transition state of the gas-phase protolysis Rh(EtCp)(cod) + HCl → Rh(cod)Cl + EtCpH, singlet path; EtCpH: 1-ethylcyclopentadiene, cod: 1,5-cyclooctadiene | ωB97X-D3(BJ) | length of the breaking Rh–C bond 2.21 angstrom | MBO(Rh–C) for the breaking bond 1.75 | length of the breaking H–Cl bond 1.85 angstrom | MBO(H–Cl) for the breaking bond 0.33 | interatomic distance R(Rh-Cl) of the incipient bond 3.56 angstrom | Mayer bond order of the forming Rh-Cl bond 0.13